First-principles data

Calculations on the reaction Ru(CO)3(tmm·H)* + H2 → Ru(CO)2(tmm·H)(H2)* + CO on methylated amorphous SiO2 (a model of SiOCH), with 2.8 Si-CH3 and 1.4 OH per nm², carrying the product of O-H* + Ru(tmm)(CO)3 → O-Ru(CO)3(tmm·H)* (at a gas pressure of 10 Pa, in a 1.45 nm² simulation cell) with transition-state theory on optB88-vdW//r²SCAN+rVV10 (remark: not checked against measurements; a lower path may exist; one patch of a glass that a learned potential made; the precursor's own reaction is doubtful; the slab may have a lower form; with estimated vibrations) yield a log10 k_fwd (k_fwd in s⁻¹, adsorbed reactant) at 250 °C of -5.0.